{"formula": "CoFe3Y4B4", "sg": "Pmm2, #25", "xc": "DFT (r2SCAN)", "remark": "the magnetic order is undecided", "largest atomic moment [μB]": 2.48, "magnetisation [T]": 0.03, "size of the spin polarisation at Fermi level [%]": 36, "lead of parallel spins over the best other order [meV per magnetic atom]": -101}
{"formula": "Ga2PtCoTe6", "sg": "P-31m, #162", "xc": "r²SCAN+rVV10", "volume [Å³/atom]": 25.1}